W on Ta's site in monoclinic LaTaO4 [P21/c] was studied in r2SCAN with HSE06 band edges, where its transition level above valence band (+1/0) equals 3.97 eV, its transition level below conduction band (+1/0) equals 1.06 eV, its transition level above valence band (0/-1) equals 4.14 eV, its transition level below conduction band (0/-1) equals 0.89 eV, its transition level above valence band (-1/-2) equals 4.77 eV and its transition level below conduction band (-1/-2) equals 0.26 eV.

C on the O site in CuNbO3 [C2/m] (site 4i at 0.13 0 0.44) was studied in r2SCAN with HSE06 band edges, where its transition level above valence band (+3/-2) equals 0.94 eV and its transition level below conduction band (+3/-2) equals 1.27 eV.

Within r²SCAN, Ag5Au2In [Pbam] is found to have a field gradient Vzz (Au) of -3.68 ×10²¹ V/m², a field gradient's asymmetry (Au) of 0.02, a quadrupole coupling size (Au) of 48.7 MHz and a highest NQR line (Au) of 24.3 MHz.

The 197Au Mössbauer spectrum of Ti2AuZn3 [Fmmm] was studied in r²SCAN, where its quadrupole splitting (Au) equals 2.49 mm/s, its field gradient Vzz (Au) equals 23.5 ×10²¹ V/m² and its field gradient's asymmetry (Au) equals 0.03.

Within r²SCAN, V 2p core-level photoemission in MgV2O4 [I4_1/a] (reference: vanadium, in space group 229) is found to have a binding energy from the valence band top of 512.25 eV and a screening part of the shift of -0.25 eV.

C10H14AuF3N5O2P [P-1] was studied in r2SCAN+rVV10, where its field gradient Vzz (Au) equals -72.2 ×10²¹ V/m², its field gradient's asymmetry (Au) equals 0.09, its quadrupole coupling size (Au) equals 955 MHz and its highest NQR line (Au) equals 478 MHz.

Within DD-RSH-CAM, B on the Mo site in 2H-MoS2 [P6_3/mmc] (remark: further charges may be stable) is found to have a zero phonon line (electron capture at charge 0) of 0.99 eV, a relaxation energy (electron capture at charge 0) of 0.05 eV, an emission peak if radiative (electron capture at charge 0) of 0.94 eV and an emission width at 300 K (electron capture at charge 0) of 0.12 eV.

Within r²SCAN, LaYGaGe [Amm2] is found to have a plasma frequency of 2.38 eV, a rms Fermi velocity of 3.53 ×10⁵ m/s, a resistivity times mean free path of 33.4 ×10⁻¹⁶ Ω m², a lowest plasma frequency of 1.13 eV, a highest plasma frequency of 3.75 eV and a resistivity times mean free path along best axis of 14.2 ×10⁻¹⁶ Ω m².

CaAu2In5 [Immm] was studied in r²SCAN, where its field gradient Vzz (Au) equals -9.83 ×10²¹ V/m² and its field gradient's asymmetry (Au) equals 0.52.

Tl3CrTi2S6 [C2/m] was studied in r²SCAN, where its nearest neighbours (Cr–S) equals 2.42 Å, its nearest neighbours (Ti–S) equals 2.44 Å and its nearest neighbours (Tl–S) equals 3.34 Å.

Ag2HgSnSeS3 [Cm] was studied in GW (G0W0 from HSE06), where its calculated band gap equals 1.18 eV.

Within r2SCAN+rVV10 with HSE06 band edges, TiB2(10-11) deposited on BiSe2(100) (remark: this method failed a lab check: a barrier's change between two metals on one substrate) is found to have an electron barrier of -0.07 eV and a hole barrier of 0.77 eV.

Within r2SCAN+U, szomolnokite (FeSO4·H2O) [C2/c] (at 300 K) is found to have a four phonon percent of heat carrying phonons scattering of 16 and a tunnelling percent of conductivity of 11.

Ba4GeO [C2/c] was studied in r²SCAN, where its cohesive energy equals 3.68 eV/atom, its states at Fermi level equals 0.13 per eV per atom and its unenhanced Sommerfeld coefficient equals 1.86 mJ/(mol K²).

K3CeSb2Te6 [C2/m] was studied in r2SCAN+rVV10, where its band centre from the valence band top (filled shells, Sb 5s) equals -8.86 eV, its electrons per atom (filled shells, Sb 5p) equals 2.6, its electrons per atom (filled shells, Te 5s) equals 1.8, its band centre from the valence band top (filled shells, Te 5s) equals -10.84 eV, its electrons per atom (filled shells, Te 5p) equals 4.7 and its band centre from the valence band top (filled shells, Te 5p) equals -2.23 eV.

InSbS3 [Pnma] was studied in r2SCAN+SOC, where its undoped Seebeck coefficient (c, 900 K) equals -157 μV/K.

BaAgBiSe3 [P2_1/m] was studied in r2SCAN+SOC (remark: The undoped crystal's own electrons and holes change the coefficient by 10 μV/K or more up to 10¹⁸ per cm³ at 600 K and up to 10¹⁹ at 900 K, and the second set's often at heavier doping and lower temperature too. Those values, of which some even have their sign reversed, hang on the gap, and on giving electrons and holes the same relaxation time. r2SCAN usually makes a gap too narrow. HSE06 gives these bands a gap of 1.00 eV), where its undoped carriers of each sign (300 K) equals 1.9e+14 per cm³.

Within r²SCAN, Co5Pt [Cm] is found to have a field gradient Vzz (Pt) of -9.54 ×10²¹ V/m² and a field gradient's asymmetry (Pt) of 0.57.

Within r2SCAN+SOC, V6MoMn5 [Immm] is found to have a magnetic anisotropy constant of 0.023 MJ/m³ and a magnetic anisotropy energy of 0.0021 meV per magnetic atom.

Within r2SCAN+SOC, Ni2CoGe [I4/mmm] is found to have a magnetic anisotropy constant of 0.21 MJ/m³, a magnetic anisotropy energy of 0.059 meV per magnetic atom, a magnetic anisotropy field of 1.0 T, a magnetic hardness parameter of 0.98 and a bound on the energy product of 55 kJ/m³.

an In0.125Al0.4375Ga0.4375N/InAlN (In content 18.75%) heterostructure, (0001) orientation, at the in-plane lattice constant of GaN was studied in HSE06+SOC (remark: this method failed a lab check: barrier for holes), where its hole barrier from the first layer into the second equals 0.160 eV.

Within HSE06+SOC, electrons in Cs2(N3)Br [P4/mbm] is found to have a Seebeck coefficient at 900 K (doping 1e+18 per cm³) of -649 μV/K, a Seebeck coefficient at 900 K (doping 1e+19 per cm³) of -452 μV/K, a Seebeck coefficient at 900 K (doping 1e+20 per cm³) of -263 μV/K and a Seebeck coefficient at 900 K (doping 1e+21 per cm³) of -109 μV/K.

Within r2SCAN+rVV10 shifted to the HSE06 gap, C4H4BrCuO4PS [P21/c] is found to have an onset of direct absorption at 10 per μm of 5.59 eV.

YCo2SiP [I4mm] was studied in r2SCAN+SOC, where its orbital moments (spins along c, Y) equals -0.004 μB, its orbital moments (spins along a, Y) equals -0.005 μB and its orbital moments (spins along a, Co) equals 0.017 μB.

Na3NpSb2Te6 [C2/m] was studied in r2SCAN+rVV10, where its electrons per atom (filled shells, Te 5s) equals 1.8, its band centre from the valence band top (filled shells, Te 5s) equals -10.66 eV, its electrons per atom (filled shells, Te 5p) equals 4.6 and its band centre from the valence band top (filled shells, Te 5p) equals -2.09 eV.

Within r²SCAN, AgZnAsS3 [Cc] is found to have a rms displacement at 298 K (Ag, a) of 0.145 Å, a rms displacement at 298 K (Ag, b) of 0.175 Å, a rms displacement at 298 K (Ag, c) of 0.190 Å, a rms displacement at 298 K (Zn, a) of 0.113 Å, a rms displacement at 298 K (Zn, b) of 0.116 Å and a rms displacement at 298 K (Zn, c) of 0.118 Å.

Within HSE, Cl on the O site in LiNbO2 [P6_3/mmc] is found to have a transition level below conduction band (0/-1) of 0.38 eV.

Within r²SCAN, Rh14IrPt [Amm2] is found to have a field gradient Vzz (Ir) of -0.92 ×10²¹ V/m², a field gradient's asymmetry (Ir) of 0.82, a quadrupole coupling size (Ir) of 18.2 MHz, a highest NQR line (Ir) of 10.1 MHz, a field gradient Vzz (Pt) of 1.39 ×10²¹ V/m² and a field gradient's asymmetry (Pt) of 0.31.

Rh(111) on Si3N4(10−10) (α-silicon nitride structure) was studied in r2SCAN+rVV10 with HSE06 band edges, where its electron barrier equals 4.39 eV.

FeZr3F15 [R-3c] was studied in r2SCAN+SOC, where its orbital moments (spins along c, Fe) equals 0.011 μB and its orbital moments (spins along a, Fe) equals 0.011 μB.

The 193Ir Mössbauer spectrum of BaIrF6 [R-3m] was studied in r²SCAN, where its quadrupole splitting (Ir) equals -6.43 mm/s, its field gradient Vzz (Ir) equals -41.6 ×10²¹ V/m² and its field gradient's asymmetry (Ir) equals 0.12.

Ba4AsSe2 [Cmcm] was studied in r2SCAN+rVV10, where its electrons per atom (filled shells, Ba 5p) equals 6.0, its band centre from the valence band top (filled shells, Ba 5p) equals -14.32 eV, its electrons per atom (filled shells, As 4s) equals 1.8, its band centre from the valence band top (filled shells, As 4s) equals -9.77 eV, its electrons per atom (filled shells, As 4p) equals 4.9 and its band centre from the valence band top (filled shells, As 4p) equals -1.80 eV.